Task: estimate the DFT-r2SCAN result for ZrMo₂SiC₄ (P3m1, #156).
Answer: electronic DOS in a window of about ±0.2 eV centered on the Fermi energy 0.321 states/eV per atom

Q: What does WC give for TiNbMo (Imma, #74)?
A: The electronic DOS in a window of about ±0.2 eV centered on the Fermi energy is 1.137 states/eV per atom.

Task: estimate the MS1 result for Cd₄SnSe₅ (I4/mmm, #139) (ε_[110] = +1%, uniaxial).
Answer: electronic DOS in a window of about ±0.2 eV centered on the Fermi energy 0.156 states/eV per atom

Task: estimate the DFT (LDA) result for Hf₂Zr₂As (P3̄m1, #164).
Answer: electronic DOS in a window of about ±0.2 eV centered on the Fermi energy 0.794 states/eV per atom

Q: What does DFT-PBEsol give for CsZn4BiAs2 (P4/mmm) (at 2 GPa)?
A: The electronic DOS in a window of about ±0.2 eV centered on the Fermi energy is 0.173 states/eV per atom.

Task: estimate the v2-sregTM result for VCrPt₄ (Pmmm, #47).
Answer: electronic DOS in a window of about ±0.2 eV centered on the Fermi energy 0.783 states/eV per atom, spin polarization near the Fermi level 23.07 % and largest local spin magnetic moment μ_spin 2.230 μB

Task: estimate the revTPSS result for Mo₂Si₃C₅ (R3m, #160).
Answer: electronic DOS in a window of about ±0.2 eV centered on the Fermi energy 0.354 states/eV per atom

Q: What does rev-vdW-DF2 give for TaSnSSe3 (P3m1) (+4.5% shear strain between [11-20] and [1-100])?
A: The electronic DOS in a window of about ±0.2 eV centered on the Fermi energy is 0.382 states/eV per atom, the elastic strain energy is 6.873 meV atom⁻¹ and the stress in shear is 2.023 GPa.